Calculated properties

Calculations on tetragonal Hf₂NbAl (space group P4/mmm) with r2SCAN yield a crystallographic density D_x of 10.17 g cm⁻³, an energy relative to competing phases of 58 meV/atom, a crystal binding energy relative to isolated atoms of 5.90 eV atom⁻¹ and a density of states at the Fermi energy of 0.90 per eV per atom.
Calculations on hexagonal SrAgBi (space group P6₃/mmc) with PBEsol yield a crystallographic density D_x of 7.71 g cm⁻³, an energy relative to competing phases of 6 meV/atom and a density of states at the Fermi energy of 0.04 per eV per atom.
Calculations on tetragonal Ni₆BeSi (space group P4/mmm) with r2SCAN yield a crystallographic density D_x of 7.98 g cm⁻³, an energy relative to competing phases of 42 meV/atom, a crystal binding energy relative to isolated atoms of 4.84 eV atom⁻¹ and a density of states at the Fermi energy of 0.50 per eV per atom.
With r2SCAN+rVV10, we obtain for orthorhombic Si₂Se₃ (space group Pnma) a crystallographic density D_x of 4.30 g cm⁻³, an energy relative to competing phases of 242 meV/atom and a crystal binding energy relative to isolated atoms of 3.76 eV atom⁻¹.